First-principles data

formula	symmetry	functional	remark	energy of mixing ΔE_mix (reference states: K2PdHg2Cl8 and K2PdCd2Cl8, both in space group C2/m) [meV per atom]
monoclinic K2PdCdHgCl8	#8	r²SCAN	doubtful: the cell and its end members may not have kept one structure	5.121